r2SCAN+rVV10 gives the reaction SiH(NMe2)3 → SiH(NMe2)2* + NMe2* (dissociative adsorption) on bare (101) surface of anatase TiO2 (A_cell = 1.16 nm²) (remark: charges from the smooth valence density) a Bader charge QB (reacting Ti, TS) of 2.30 e, a Bader charge QB (reacting O, TS) of -1.36 e, a Bader charge QB (reacting Si, TS) of 2.98 e and a Bader charge QB (reacting N, TS) of -1.27 e.